## ScNiZnIn in F-43m
r2SCAN meta-GGA results
enthalpy of formation: -0.4 eV per atom

## Ba₃InRh₂O₉ in P6₃/mmc, #194
r2SCAN meta-GGA results
enthalpy of formation: -2.0 eV per atom

## Sc₄Ta₂Ge₃C₃ in C2/c, #15
r2SCAN meta-GGA results
enthalpy of formation: -0.8 eV per atom

## NaSc(SO₄)₂ in C2/m, #12
r2SCAN meta-GGA results
enthalpy of formation: -2.2 eV per atom

## CsThMo2O8Cl in P21/c
r2SCAN meta-GGA results
enthalpy of formation: -2.6 eV per atom

## struvite-type TlMgPO₄·6H₂O
r2SCAN+rVV10 results
enthalpy of formation: -1.5 eV per atom

## Ca₂Ir₃InGa₄ in P4̄m2, #115
r2SCAN meta-GGA results
enthalpy of formation: -0.6 eV per atom

## LiHg2GaCl4 in Fddd
r2SCAN+rVV10 results
enthalpy of formation: -1.1 eV per atom

## YMg₄Ag₂ in P4₂/mnm, #136
r2SCAN meta-GGA results
enthalpy of formation: -0.2 eV per atom

## Sc₃PtAuIn₃ in P6̄, #174
r2SCAN meta-GGA results
enthalpy of formation: -0.8 eV per atom

## K4CdAs2 in R-3m
r2SCAN+rVV10 results
enthalpy of formation: -0.5 eV per atom

## BaMnP in P4/nmm
r2SCAN+rVV10 results
enthalpy of formation: -0.9 eV per atom

## Zr₈Co₂C in C2/m, #12
r2SCAN meta-GGA results
enthalpy of formation: -0.3 eV per atom

## Ti₇Pd in I4/mmm, #139
r2SCAN meta-GGA results
enthalpy of formation: -0.1 eV per atom

## NiInTiSe3 in P21/m
r2SCAN meta-GGA results
enthalpy of formation: -0.8 eV per atom

## Cu₃Nb₁₄S₂₄ in P1, #1
r2SCAN meta-GGA results
enthalpy of formation: -1.2 eV per atom